When Sn3C2Ge (Cm, #8) is calculated with DFT-PBEsol, the atomic volume is 19 Å^3/atom. We ran PET-MAD-S 1.6 (machine-learned potential) on Mg2Cd3STe4 (Cm) (-1.6% uniaxial strain along [010]) and found that its atomic volume is 32 Å^3/atom. We ran SevenNet-0 (machine-learned potential) on ZrCoN2 (R-3m, #166) (remark: not the ground state; doubtful: it relaxed to a cell whose proportions differ from the given one's by over 8%) and found that its atomic volume is 10 Å^3/atom. When K2AuBiI6 (Fm-3m, #225) is calculated with DFT-PBEsol, the atomic volume is 42 Å^3/atom.